Computed values

Compound & Symmetry & Functional & Result \\
\hline
GaCu2TeSe2 & Cc, monoclinic & DFT (r2SCAN) & copper 3d density of states at the Fermi energy per eV per copper atom 0.45; gallium 4s density of states at the Fermi energy per eV per gallium atom 0.015; gallium 4p density of states at the Fermi energy per eV per gallium atom 0.050; tellurium 5s density of states at the Fermi energy per eV per tellurium atom 0.010; tellurium 5p density of states at the Fermi energy per eV per tellurium atom 0.82; selenium 4p density of states at the Fermi energy per eV per selenium atom 0.39 \\
MnCaTl2Cl6 & R-3, rhombohedral & r2SCAN+U+rVV10 & thallium 6s occupation number per atom 2.0; DOS-weighted average of E − E_VBM over occupied Tl 6s states -2.97 eV; thallium 6p occupation number per atom 0.7; manganese 3d occupation number per atom 5.2; DOS-weighted average of E − E_VBM over occupied Mn 3d states -2.41 eV; chlorine 3p occupation number per atom 5.6 \\
V4ZnS8 & F-43m, cubic & DFT (r2SCAN) & B/G ratio 1.66; longitudinal speed of sound 6.08 km s⁻¹; S-wave velocity V_S 3.52 km s⁻¹; average sound speed v_avg 3.90 km s⁻¹; characteristic Debye temperature Θ 444 K; glass limit of κ_lat 1.1 W m-1 K-1 \\
Bi4O5F2 & P21 & DFT (r2SCAN) & Bi–O nearest-neighbor distance 2.09 angstrom; Bi–F nearest-neighbor distance 2.47 angstrom \\